{"formula": "trigonal α-quartz SiO2 (0001), bare and siloxane-reconstructed, then loaded with HCl at 3.5 per square nanometre", "case": "recoil ejection of OH from the surface, OH launched as a whole with 6.983 eV along the outward normal, its O having 1 bond to surface Si and lying 0.72 Å below the outermost atom, 1.44 nm² surface cell, T = 0 K, single trajectory", "xc": "r²SCAN molecular dynamics", "greatest force pulling the OH back [eV/Å]": 4.98, "rise of the OH at the greatest force [Å]": 0.44, "angle of its flight from the normal (as the OH comes clear) [degrees]": 31, "kinetic energy of its lateral motion (as the OH comes clear) [eV]": 0.10, "kinetic energy of its rotation and vibration (as the OH comes clear) [eV]": 0.00, "kinetic energy of the slab (as the OH comes clear) [eV]": 0.37}